- Ti3BiH in Pm-3m: r²SCAN heat of formation -0.3 eV atom⁻¹
- B1 N1 in P6_3/mmc: r2SCAN+rVV10 electron density-of-states effective mass 1.6 m_e, conduction band effective density of states Nc at 300 K 5.1e+19 cm^-3, energy of the next conduction band above the lowest one 1.89 eV, hole effective mass mp* 0.89 m_e, density-of-states mass md* for holes 1.5 m_e, NV (300 K) 4.5e+19 cm^-3
- As4 Au3 Mg1 Sr2 in P-4m2: r²SCAN colour parameter L* 68, a* (CIELAB colour) 2, CIELAB b* 0.00, CIELAB chroma C* 2
- Rb4P2S6·6H2O in P21/c: r²SCAN B0 17 GPa
- Ga1 In6 Mg1 in P4/mmm: r²SCAN unscreened plasma frequency 7.86 eV, root mean square (RMS) electron velocity on the Fermi surface 12.8 ×10⁵ m/s, figure of merit ρ0λ 10.7 ×10⁻¹⁶ Ω m², minimum plasma frequency 7.63 eV, largest principal plasma frequency 7.97 eV, product of resistivity and electron mean free path along the most favourable axis 10.4 ×10⁻¹⁶ Ω m²
- C8H24FeGe4N2S10 in I-4: r2SCAN+rVV10 theoretical minimum direct band gap 1.09 eV
- As2 Pd2 Sm1 in I4/mmm: r²SCAN N(EF) 0.27 per eV per atom
- KNiGa2(PO4)3·2H2O in C2/c: HSE theoretical minimum direct band gap 6.00 eV